| compound | space group | system | theory | remark | result |
|---|---|---|---|---|---|
| wurtzite GaN | P63mc | Re on Ga's site, charge +2, spin 1, about C3v symmetry, nucleus: Ga with 4 N at 1.92 to 2.04 Å, 3.21 Å from the atom with the most spin, mean of 3 alike | r2SCAN on HSE06 geometries | - | quadrupole coupling eQVzz/h of ⁶⁹Ga 30.6 MHz; net spin on the atom (in its Voronoi cell) 0.015 electrons |
| β-Ga2O3 | C2/m | Li on Ga's site next to Zr on Ga's site, charge +1, spin 1, on the Ga site with 4 O at a mean 1.84 Å and the Ga site with 6 O at a mean 2.00 Å, about C1 symmetry, nucleus: Ga with 4 O at 1.81 to 1.89 Å, 3.54 Å from the atom with the most spin | DD-PBE0 on HSE06 geometries | the sign means little, as η is near 1 | quadrupole coupling eQVzz/h of ⁶⁹Ga -23.7 MHz |